{"compound": "0.5 ML O(3-fold hollow)/Mo(110)-(2×1)", "system": "Si atom (in Cl4Si2; bonded to 2 Cl and Si, and to O of the surface; one of 2 alike) of reacted Si2Cl6 (split into Cl4Si2 (on O) and 2 × Cl (on Mo)), adsorbate coverage of 0.89 per nm²", "method": "PBEsol ΔSCF on r2SCAN+rVV10 geometries", "remark": "its lab check passed, but had no case like this; other products may be lower", "core-level Si 2p3/2 binding energy (from the Fermi level, calibrated to one measured line) [eV]": 102.42}
{"compound": "pristine C54 TiSi₂(001)", "system": "surface Si atom (bonded to 2 Si and 3 Ti, and to O of the adsorbate; level with the adsorbate-free surface's top heavy atom) beside intact adsorbed acetone, adsorbate coverage of 0.64 per nm²", "method": "RPBE ΔSCF on r2SCAN+rVV10 geometries", "remark": "its lab check passed, but had no case like this; the thin slab distorts; the surface is metastable, as it has a lower form", "core-level Si 2p3/2 binding energy (from the Fermi level, calibrated to one measured line) [eV]": 99.85, "core-level Si 2p3/2 binding-energy shift (relative to the substrate's own line) [eV]": 0.78}
{"compound": "amorphous SiO₂ bearing 4.1 silicon-bound CH₃ groups per square nanometer", "system": "Si atom (in a molecule with no bond to the surface; bonded to 3 O and C) of intact adsorbed SiPh(OMe)3, adsorbate coverage of 0.69 per nm²", "method": "PBEsol ΔSCF on r2SCAN+rVV10 geometries", "remark": "its lab check passed, but had no case like this; one small patch, and a learned potential made the glass", "core-level Si 2p3/2 binding energy (from the vacuum level of the adsorbate-free surface, calibrated to one measured line) [eV]": 106.29, "core-level Si 2p3/2 binding-energy shift (relative to the substrate's own line) [eV]": -1.54}
{"compound": "0.25 ML O(hcp)/Ru(0001)-(2×2)", "system": "Si atom (bonded to 3 Cl and Si) of intact adsorbed Si2Cl6, adsorbate coverage of 0.99 per nm²", "method": "PBEsol ΔSCF on r2SCAN+rVV10 geometries", "remark": "its lab check passed, but had no case like this; at best metastable, as a reacted form is lower", "core-level Si 2p3/2 binding energy (from the Fermi level, calibrated to one measured line) [eV]": 101.54}
{"compound": "OH/H-terminated Si(100)-(2×1) (one of each per dimer, all OH on the same side of the dimer row)", "system": "Si atom (in a molecule with no bond to the surface; bonded to N and 3 C) of intact adsorbed SiMe3(NMe2), adsorbate coverage of 0.85 per nm²", "method": "r2SCAN ΔSCF on r2SCAN+rVV10 geometries", "remark": "its lab check passed, but had no case like this", "core-level Si 2p3/2 binding energy (from the vacuum level of the adsorbate-free surface, calibrated to one measured line) [eV]": 105.45, "core-level Si 2p3/2 binding-energy shift (relative to the substrate's own line) [eV]": 1.88, "initial-state part of the Si 2p3/2 shift (relative to the substrate's own line) [eV]": -0.08, "final-state (screening) part of the Si 2p3/2 shift (relative to the substrate's own line) [eV]": 1.96}
{"compound": "clean β-Si₃N₄(0001) surface", "system": "surface Si atom (bonded to 3 N, and to Cl of the adsorbate; 0.3 Å below the adsorbate-free surface's top heavy atom) beside reacted SiH2Cl2 (split into ClH2Si (on N and Si) and Cl (on Si)), adsorbate coverage of 0.67 per nm²", "method": "HSE06 ΔSCF on r2SCAN+rVV10 geometries", "remark": "its lab check passed, but had no case like this; the surface is metastable, as it has a lower form; other products may be lower", "core-level Si 2p3/2 binding energy (from the vacuum level of the adsorbate-free surface, calibrated to one measured line) [eV]": 107.39, "core-level Si 2p3/2 binding-energy shift (relative to the substrate's own line) [eV]": 0.58}
{"compound": "clean RuAl(110)", "system": "Si atom (in C2H7NSi; bonded to H and N, and to 2 Ru and Al of the surface) of reacted SiH3(NMe2) (split into C2H7NSi (on Al and Ru) and 2 × H (on Ru)), adsorbate coverage of 1.00 per nm²", "method": "PBEsol ΔSCF on r2SCAN+rVV10 geometries", "remark": "its lab check passed, but had no case like this; other products may be lower", "core-level Si 2p3/2 binding energy (from the Fermi level, calibrated to one measured line) [eV]": 99.37}
{"compound": "bare Si₀.₅Ge₀.₅(100) slab with surface dimers buckled in a p(2 × 2) pattern", "system": "surface Si atom (bonded to 3 Ge, and to Cl of the adsorbate; 0.5 Å below the adsorbate-free surface's top heavy atom) beside reacted HCl (split into Cl (on Si) and H (on Ge)), adsorbate coverage of 0.82 per nm²", "method": "PBEsol ΔSCF on r2SCAN+rVV10 geometries", "remark": "one random arrangement of the alloy; other products may be lower", "core-level Si 2p3/2 binding energy (from the vacuum level of the adsorbate-free surface, calibrated to one measured line) [eV]": 105.01, "core-level Si 2p3/2 binding-energy shift (relative to the substrate's own line) [eV]": 0.72}
{"compound": "bare W(110) surface", "system": "Si atom (bonded to 3 C and Cl) of intact adsorbed SiMe3Cl, adsorbate coverage of 0.88 per nm²", "method": "r2SCAN ΔSCF on r2SCAN+rVV10 geometries", "remark": "its lab check passed, but had no case like this; at best metastable, as a reacted form is lower; a charge-transfer final state, so the main line may lie higher", "core-level Si 2p3/2 binding energy (from the Fermi level, calibrated to one measured line) [eV]": 101.42}
{"compound": "CoSi₂(111) (bare, Si-Co-Si termination)", "system": "Si atom (bonded to 3 H and N) of intact adsorbed SiH3(NEt2), adsorbate coverage of 0.91 per nm²", "method": "r2SCAN ΔSCF on r2SCAN+rVV10 geometries", "remark": "its lab check passed, but had no case like this; at best metastable, as a reacted form is lower", "core-level Si 2p3/2 binding energy (from the Fermi level, calibrated to one measured line) [eV]": 101.16, "core-level Si 2p3/2 binding-energy shift (relative to the substrate's own line) [eV]": 1.77, "initial-state part of the Si 2p3/2 shift (relative to the substrate's own line) [eV]": 0.28, "final-state (screening) part of the Si 2p3/2 shift (relative to the substrate's own line) [eV]": 1.49}
{"compound": "O-covered Ir(111) (0.25 ML, fcc sites, 2×2)", "system": "Si atom (bonded to 2 H and 2 Cl) of intact adsorbed SiH2Cl2, adsorbate coverage of 0.98 per nm²", "method": "PBEsol ΔSCF on r2SCAN+rVV10 geometries", "remark": "its lab check passed, but had no case like this; at best metastable, as a reacted form is lower", "core-level Si 2p3/2 binding energy (from the Fermi level, calibrated to one measured line) [eV]": 101.49}
{"compound": "bare NiSi(010), in the setting Pnma, whose b is the shortest axis", "system": "surface Si atom (bonded to 4 Ni and Si, and to Ta of the adsorbate; level with the adsorbate-free surface's top heavy atom) beside reacted TaCl5 (split into Cl3Ta (on Ni and Si) and 2 × Cl (on Si)), coverage 0.89 per nm²", "method": "RPBE ΔSCF on r2SCAN+rVV10 geometries", "remark": "its lab check passed, but had no case like this; the thin slab distorts; the surface is metastable, as it has a lower form; other products may be lower", "core-level Si 2p3/2 binding energy (from the Fermi level, calibrated to one measured line) [eV]": 99.33, "core-level Si 2p3/2 binding-energy shift (relative to the substrate's own line) [eV]": -0.35}
{"compound": "bare NiAl(110)", "system": "Si atom (in SiH3; bonded to 3 H, and to 2 Ni of the surface) of reacted SiH3Cl (split into SiH3 (on Ni) and Cl (on Al and Ni)), coverage 1.08 per nm²", "method": "PBEsol ΔSCF on r2SCAN+rVV10 geometries", "remark": "its lab check passed, but had no case like this; other products may be lower", "core-level Si 2p3/2 binding energy (from the Fermi level, calibrated to one measured line) [eV]": 99.74}
{"compound": "hydroxylated (1̄11) surface of monoclinic HfO₂ with 2.3 terminal and 2.3 bridging OH groups per nm²", "system": "Si atom (bonded to 3 O and C, and to O of the surface) of intact adsorbed Si(nPr)(OMe)3, adsorbate coverage of 0.76 per nm²", "method": "PBEsol ΔSCF on r2SCAN+rVV10 geometries", "remark": "its lab check passed, but had no case like this", "core-level Si 2p3/2 binding energy (from the vacuum level of the adsorbate-free surface, calibrated to one measured line) [eV]": 106.91}
{"compound": "Al₂O₃ (amorphous, 7.2 surface OH per nm²)", "system": "Si atom (bonded to N and 3 C) of intact adsorbed trimethyl(pyrrolidino)silane, adsorbate coverage of 0.90 per nm²", "method": "HSE06 ΔSCF on r2SCAN+rVV10 geometries", "remark": "its lab check passed, but had no case like this; one small patch, and a learned potential made the glass; the surface is metastable, as it has a lower form; a bond of the surface opens", "core-level Si 2p3/2 binding energy (from the vacuum level of the adsorbate-free surface, calibrated to one measured line) [eV]": 106.49}
{"compound": "gaseous tetrakis(isocyanato)silane (Si(NCO)4)", "system": "Si atom (bonded to 4 N), molecule in vacuo", "method": "RPBE ΔSCF on r2SCAN+rVV10 geometries", "core-level Si 2p3/2 binding energy (from the vacuum level, calibrated to one measured line) [eV]": 109.49, "core-level Si 2p3/2 binding-energy shift (relative to Si bonded to 4 H in gaseous SiH4) [eV]": 2.39}
{"compound": "bare Cu(111)", "system": "Si atom (bonded to 3 H and N) of intact adsorbed trisilylamine, coverage 1.14 per nm²", "method": "r2SCAN ΔSCF on r2SCAN+rVV10 geometries", "remark": "its lab check passed, but had no case like this", "core-level Si 2p3/2 binding energy (from the Fermi level, calibrated to one measured line) [eV]": 101.14}
{"compound": "bare Rh(111) surface", "system": "Si atom (in C2H6Si; bonded to 2 C, and to 3 Rh of the surface) of reacted SiMe3Cl (split into C2H6Si (on Rh), CH3 (on Rh) and Cl (on Rh)), adsorbate coverage of 1.01 per nm²", "method": "RPBE ΔSCF on r2SCAN+rVV10 geometries", "remark": "its lab check passed, but had no case like this; other products may be lower", "core-level Si 2p3/2 binding energy (from the Fermi level, calibrated to one measured line) [eV]": 99.30}
{"compound": "bare Co(0001) surface", "system": "Si atom (in C6H15NSi; bonded to H and N, and to 3 Co of the surface) of reacted SiH3(NiPr2) (split into C6H15NSi (on Co) and 2 × H (on Co)), adsorbate coverage of 1.19 per nm²", "method": "RPBE ΔSCF on r2SCAN+rVV10 geometries", "remark": "its lab check passed, but had no case like this; other products may be lower", "core-level Si 2p3/2 binding energy (from the Fermi level, calibrated to one measured line) [eV]": 99.76}
{"compound": "pristine (101) facet of anatase TiO₂", "system": "Si atom (in C3H9Si; bonded to 3 C, and to O of the surface) of the adsorbed product of the step SiMe3(NMe2) → SiMe3* + NMe2*, adsorbate coverage of 0.86 per nm²", "method": "PBEsol ΔSCF on r2SCAN+rVV10 geometries", "remark": "its lab check passed, but had no case like this; the product may have lower forms", "core-level Si 2p3/2 binding energy (from the vacuum level of the adsorbate-free surface, calibrated to one measured line) [eV]": 106.23}
{"compound": "gaseous bis(trimethylsilyl)selenium (Se(SiMe3)2)", "system": "Si atom (bonded to 3 C and Se; one of 2 alike), molecule in vacuo", "method": "RPBE ΔSCF on r2SCAN+rVV10 geometries", "remark": "its lab check passed, but lacked some of these elements", "core-level Si 2p3/2 binding energy (from the vacuum level, calibrated to one measured line) [eV]": 105.92, "core-level Si 2p3/2 binding-energy shift (relative to Si bonded to 4 H in gaseous SiH4) [eV]": -1.18}
{"compound": "clean AlN(101̄0)", "system": "Si atom (bonded to 2 N and 2 C) of intact adsorbed SiMe2(NMe2)2, adsorbate coverage of 1.08 per nm²", "method": "r2SCAN ΔSCF on r2SCAN+rVV10 geometries", "remark": "its lab check passed, but had no case like this; at best metastable, as a reacted form is lower", "core-level Si 2p3/2 binding energy (from the vacuum level of the adsorbate-free surface, calibrated to one measured line) [eV]": 107.54}